Computed values

Compound, Symmetry, Theory, Remark, Theoretical band gap [eV]
AlB3N2P2, P3m1, GFN1-xTB (tight binding), doubtful: the gap is so narrow that the bands may be crossed or inverted, 0.09